DFT results

We ran optB88-vdW on WReS$_3$Te (space group P2$_1$/m) and found that its density of states within about 0.4 eV of the Fermi level is 0.385 states/eV per atom.
We ran DFT-r2SCAN on B$_2$PN (space group Cm) (remark: doubtful: it includes the strain energy of another functional's geometry) and found that its energy of formation is -0.45 eV per atom.
We ran DFT (LDA) on the point defect $\mathrm{Sb_{Pd}}$ in potassium tetrachloropalladate (space group P4/mmm) (1 out of 4) and found that its net spin moment of the cell is 0.992 μB and its largest spin moment on one atom is 0.626 μB.
We ran PBE+D3(BJ) on a sheet of NbMoSe4 (space group Cm) (1 layer) and found that its cleavage energy is 0.64 J/m².
When a two-dimensional (2D) nanosheet of WSTe (space group P$\bar{3}$m1) (number of layers: 2) is calculated with DFT (LDA), the electron affinity is 3.42 eV.
When the (11$\bar{2}$0) surface plane of ordered AlP$_{0.5}$As$_{0.5}$ (space group R3m) (film thickness 7.9 Å) is calculated with SCAN, the ionization potential is 5.83 eV.
When the (001) surface of CoAl (space group C2/m) (7.8 Å film) is calculated with PET-OMat-S (machine-learned potential), the surface energy is 1.86 J/m².
When calcium orthostannate (space group Pbam) is calculated with DFT-PBE, the energy of formation is -2.49 eV per atom.
We ran DFT-r2SCAN on CsRbNi$_2$Cl$_6$ (space group P$\bar{6}$m2) and found that its largest spin moment on one atom is 1.599 μB.
We ran vdW-DF-cx on LaYTa2O8 (space group C2) (remark: doubtful: it includes the strain energy of another functional's geometry) and found that its energy of formation is -3.47 eV per atom.
We ran PET-MAD-S 1.6+D3(BJ) (machine-learned potential) on Bi$_3$SbTe$_6$ (space group Cm) and found that its energy of formation is -0.26 eV per atom.
We ran PW91 on the (111) surface of L12 PtNi3 (space group Pm-3m) (6.3 Å film) and found that its spin polarisation near the Fermi level is -78.72 % and its largest spin moment on one atom is 0.835 μB.
When the (11$\bar{2}$0) surface plane of Al$_3$NPAs (space group P3m1) (film thickness 3.7 Å) is calculated with HSEsol, the calculated band gap is 2.42 eV.
When the (001) surface plane of MgZn$_2$O$_3$ (space group Immm) (film thickness 9.0 Å) is calculated with DFT-PBEsol, the mean distance to the nearest neighbour is 2.050 Å, the distance between the film's outermost nuclei is 7.355 Å and the shortest distance between two atoms is 2.011 Å.
When the (0001) surface plane of Tl$_3$Pb (space group P6$_3$/mmc) (film thickness 5.6 Å) is calculated with DFT (LDA), the mean distance to the nearest neighbour is 3.332 Å, the distance between the film's outermost nuclei is 2.932 Å and the shortest distance between two atoms is 3.319 Å.
We ran DFT-PBEsol on the (001) surface plane of ZrVSi (space group P4/nmm) (film thickness 14.5 Å) (remark: doubtful: it includes the strain energy of another functional's geometry) and found that its surface energy is 2.18 J/m².